[r2SCAN molecular dynamics] H-terminated Si0.5Ge0.5(100)-(2×1), one H per dimer atom, with added O at 1.6 nm⁻², recoil ejection of SiO2 from the surface, kick along the outward normal to the group SiO2 as a whole with ligands that it shared with its neighbours, which has 1 Si-Si, 1 Si-Ge and 2 O-Si bonds to the surface and whose Si lies 2.70 Å below the highest atom, 1.22 nm² cell at 0 K, one trajectory after a recoil of 13.35 eV, the departing fragment being the kicked atoms with any ligands that hung on them, less any that have broken away: kinetic energy of the departing fragment along the surface normal at t = 8.24 fs = 11.14 eV, kinetic energy of the departing fragment along the surface normal at t = 17.07 fs = 7.85 eV, kinetic energy of the departing fragment along the surface normal at t = 28.91 fs = 4.94 eV, kinetic energy of the departing fragment along the surface normal at t = 42.41 fs = 3.37 eV, kinetic energy of the departing fragment along the surface normal at t = 58.91 fs = 2.37 eV, kinetic energy of the departing fragment along the surface normal at t = 78.41 fs = 1.65 eV
[DFT-r2SCAN] monoclinic hafnium oxide (P21/c, No. 14), sulfur–copper complex (S_O–Cu_i), charge +1, on the O site with 3 Hf at 2.04 to 2.14 Å, atom: Hf with 6 O at 2.06 to 2.31 Å, 1 S at 2.43 Å and 1 Cu at 2.66 Å, 2.4 Å from the defect: ground-state Bader charge of Hf = 2.53 e, shift in the QTAIM atomic charge of Hf from its value in the defect-free crystal = -0.13 e
[HSE06 on r2SCAN geometries] amorphous gallium-zinc oxide (1:5 Ga:Zn), O atom (bonded to 4 Zn; 2.77 Å from the defect) at an O vacancy holding one H (charge +1; as H on metal; the missing O was bonded to 4 Zn; nearest metals Zn at 1.9 Å, Zn at 2.0 Å, Zn at 2.0 Å, Zn at 2.4 Å and Zn at 3.1 Å) (remark: such values missed their lab check; a learned potential made the glass): C_Q(¹⁷O) = -2.72 MHz
[LAK on r2SCAN geometries] a-InGaZnO4 obtained at a quenching rate of 3 K ps⁻¹, Zn atom (bonded to 5 O; 3.18 Å from the defect) at an O vacancy (charge +2; the missing O was bonded to 2 In and 1 Ga; nearest metals Ga at 2.3 Å, In at 2.5 Å, Zn at 2.6 Å, In at 2.9 Å and Zn at 3.2 Å) (remark: such values missed their lab check; a learned potential made the glass; includes a lasting rearrangement of the glass): ⁶⁷Zn quadrupolar coupling constant C_Q = 21.4 MHz
[r2SCAN+rVV10] Si(111), with one F on each top Si atom, after adsorbing 5.2 F per nm², 1.15 nm² cell (remark: a rebuilt layer, which a real surface needn't reach; from a provisional projection): baseline mean ICOHP per surviving Si–Si back bond, prior to modification, surface Si that goes on to bond 1 added F = -5.67 eV, final-state average ICOHP of the unbroken back bonds to Si of surface Si atoms having 1 added F neighbours = -5.67 eV
[LDA on r2SCAN+rVV10 geometries] freestanding (010)-oriented Hf0.5Zr0.5O2 thin film 6 cation layers thick, cut from the ferroelectric orthorhombic Pca2_1 phase, polar axis c, Hf and Zr in alternate planes, with 1 × (O added as a peroxide) on each face per 27 Å² cell (remark: not checked against measurements; the bare film is only metastable): adsorption energy per O atom as peroxide, relative to the bare film and O2 (negative if favorable) = -0.045 eV
[RPBE//r2SCAN+rVV10] otherwise clean GaAs(001)-c(4×4)α, reaction PH3(g) + Cl* → PH2* + HCl(g) (exchange with a surface group; the molecule's H atom bonds to the surface group's Cl atom, and the rest of the molecule stays on the surface) at a surface Ga atom, a neighbouring As bears H, the dimer is the middle one of its block, 1.28 nm² cell (remark: not checked against measurements; the barrier may be largely the molecule's release from another site): activation barrier relative to the adsorbed state = 1.60 eV, ΔE_TS with reactants at infinite separation as reference = 1.31 eV, energy barrier of the reverse surface reaction, from adsorbed products = 0.12 eV
[r2SCAN+rVV10] perovskite (SrZrO3)_8 cell with Al occupying 1 and Nb occupying 1 of the Zr positions, lowest arrangement found, stress-free, space group P-1 (remark: not checked against measurements): CN_eff(Zr) = 6, greatest distance of any Zr atom from its ideal site = 0.00 angstrom, mean Nb–X distance (X = bonded atom) = 1.993 angstrom, shortest nearest-neighbour bond length at Nb sites = 1.990 angstrom, CN_eff(Nb) = 6, greatest distance of any Nb atom from its ideal site = 0.00 angstrom
[DFT-r2SCAN] TiN (titanium nitride) (Fm-3m, No. 225), ordered substitutional alloy with O occupying 1/8 of the N sites, neutral Ti8N7O cell of symmetry Fm-3m, in tension along [100], other stresses relaxed: elastic strain energy per atom under a tensile strain of 12.5% = 144.7 meV/atom, elastic strain energy per atom under a tensile strain of 15% = 187.0 meV/atom, elastic strain energy per atom under a tensile strain of 17.5% = 227.9 meV/atom
[r2SCAN with a full core hole] amorphous In-Ga oxide (In:Ga = 1:1), O atom (of those within 4 Å) whose 1s level changes most at an O vacancy (charge +2) (remark: such values missed their lab check; a learned potential made the glass; some sites aren't minima in HSE06; some sites include a lasting rearrangement of the glass): arithmetic mean of the oxygen K-edge onsets of 38 sites (defined at 0.25 Mb, 1 eV spectral broadening, energy axis calibrated with the measured ZnO peak) = 531.87 eV, O K-edge onset (σ = 0.25 Mb, 1 eV broadening, calibrated to expt. ZnO peak, min. of 38 sites) = 530.46 eV, maximum O K-edge absorption onset over 38 sites (cross-section threshold 0.25 Mb, 1 eV broadening, calibrated to the measured ZnO peak) = 532.97 eV, variability (1 SD) of the O K-edge absorption threshold across 38 sites = 0.55 eV, average O K-edge XAS onset for the 10 atoms with 2 In and 1 Ga nearest neighbors (σ_abs = 0.25 Mb, 1 eV broadening, calibrated against the measured peak of ZnO) = 531.50 eV, average O K-edge XAS onset for the 3 atoms with 2 In and 2 Ga nearest neighbors (σ_abs = 0.25 Mb, 1 eV broadening, calibrated against the measured peak of ZnO) = 532.53 eV
[r2SCAN+rVV10] M-phase (P21/c) ZrO2 (-111) film with 6 layers of metal ions and vacuum on both sides, with 2 H2O taken up on each face, doped with 1 La for Zr and 1 interstitial H per 44 Å² cell, dopants in the outermost cation layer (remark: this method missed its lab check): dopant segregation energy (mid-film reference, negative when segregation is favored) = -1.453 eV per La
[r2SCAN+rVV10] α-cristobalite SiO2(101) with 4.9 single silanols per nm², reaction O-GaCl2* + H2O → O-GaCl(OH)* + HCl (co-reactant's ligand exchange; following O-H* + GaCl3 → O-GaCl2* + HCl; the grafted Ga is bonded to one O and one OH of the surface), 1.63 nm² cell: vacuum-referenced highest occupied level of the unreacted slab = -8.41 eV, slab ε_LUMO referenced to the vacuum level (before reaction) = -2.22 eV, change in outward dipole moment per cell from the initial surface to the transition state = 0.46 e Å
[PBEsol on rescaled r2SCAN geometries] WSi2 (tungsten disilicide) (I4/mmm, No. 139), Cl at a vacancy trap on the Si sublattice (remark: not checked against measurements): common logarithm of the vacancy content per matrix atom that puts half of the Cl in Cl–vacancy complexes at 100 °C = -89.8, common logarithm of the vacancy content per matrix atom that puts half of the Cl in Cl–vacancy complexes at 400 °C = -49.9, common logarithm of the vacancy content per matrix atom that puts half of the Cl in Cl–vacancy complexes at 800 °C = -31.4
[optB88-vdW//rev-vdW-DF2] HCOOH* → CHOH* + O* on Ir(111) with 1.9 hfac ligands per nm² preadsorbed, 1.61 nm² cell, hfac: hexafluoroacetylacetonate (remark: the same calculation in rev-vdW-DF2 missed its lab check on clean surfaces' barriers; any barrier to entering the layer is left out): transition-state energy relative to the gas-phase reactant = 0.15 eV
[HSE06-D3(BJ)//r2SCAN+rVV10] diamond(111) surface with a full monolayer of H, one per top C atom, etch step (*C)3CH + NF2(g) → (*C)3C• + NHF2(g) (NF2• taking H), 0.88 nm² cell (remark: not checked against measurements; a state is metallic, and so sensitive to the k-mesh; its electronic state is in doubt): adsorption energy of the pre-reaction complex (negative if exothermic) = -0.10 eV
[DFT-r2SCAN] PtAl2 (platinum dialuminide) (Fm-3m, No. 225), bromine interstitial, most stable site, Br takes a site of Pt and pushes that atom out, Br next to 8 Al and 1 Pt, host Pt displaced off the lattice sites, Br taken from HBr with release of H2 (remark: not checked against measurements; the lowest interstitial has a host atom off its site, which may take a high barrier to reach; in the undisturbed crystal it would dissolve less, bind to vacancies much more strongly and perhaps move faster): heat of solution without zero-point correction = 1.64 eV, zero-point-corrected energy of solution ΔE_sol = 1.63 eV